formula & symmetry & functional & remark & result \\
\hline
cubic CoCr$_2$O$_4$ (100)/cubic Ge (100) stack & - & r2SCAN+rVV10 & - & work of separation per unit area 1.38 J/m2; shortest film–substrate distance 1.81 Å; interfacial dipole energy 0.804 eV \\
interface between Mg and AlAs (110) & - & DFT (r2SCAN) & - & interfacial energy σ 0.0298 J/m2 \\
cubic Na$_2$S (111)/hexagonal MoSe$_2$ (0001) stack & - & r2SCAN+rVV10 & - & work of separation per unit area 0.287 J/m2; shortest film–substrate distance 3.00 Å; interfacial dipole energy -0.803 eV \\
R-3m TlBiS2(10-14) on Fd-3m Ge(110), fit 2 & - & r2SCAN+rVV10 with HSE06 band edges & - & valence-band offset (film minus the substrate) -0.0439 eV; conduction-band offset (film minus the substrate) -0.318 eV \\
C2/c GdNbO4(110) on Pnna BiTaO4(100) & - & r2SCAN+rVV10 & - & work of separation per unit area 1.37 J/m2; shortest film–substrate distance 2.33 Å; interfacial dipole energy -0.982 eV \\
bilayer with ZrSe$_2$ on top of WTeS & - & r2SCAN+rVV10 with HSE06 band edges & - & conduction-band offset (top layer minus the bottom layer) -0.514 eV \\
Ga$_{0.5625}$Al$_{0.4375}$Sb/Ga$_{0.125}$In$_{0.875}$As heterostructure, pseudomorphic on GaSb(001) & - & HSE06+SOC & - & conduction-band offset (second layer minus the first layer) -1.25 eV; valence-band offset (first layer minus the second layer) 0.351 eV; theoretical energy gap of the first layer 1.12 eV; theoretical energy gap of the second layer 0.218 eV \\
hexagonal Mg (10$\bar{1}$0)/tetragonal FeF$_2$ (110) stack, lattice match 3 & - & r2SCAN+rVV10 & this method failed a lab check: work of separation & work of separation per unit area 1.43 J/m2 \\
cubic La$_2$Hf$_2$O$_7$ (110)/rhombohedral GeTe (11$\bar{2}$0) stack, lattice match 2 & - & r2SCAN+rVV10 & - & work of separation per unit area 0.499 J/m2; shortest film–substrate distance 1.86 Å; interfacial dipole energy -1.43 eV \\
tetragonal Zr$_5$Te$_4$ (110)/cubic RuAl (100) stack & - & r2SCAN+rVV10 & - & work of separation per unit area 3.08 J/m2; shortest film–substrate distance 2.52 Å; work function of the film minus that of the substrate -0.925 eV \\
hexagonal Mo$_2$GaC (0001)/tetragonal Ba$_2$TiSi$_2$O$_8$ (110) stack & - & r2SCAN+rVV10 & - & shortest film–substrate distance 2.07 Å \\
calcium zinc oxysulfide & No. 186 & HSE06 with spin-orbit coupling where it matters, at 300 K & - & n-type DOS effective mass m$_d$* at the HSE06 level 0.28 m_e \\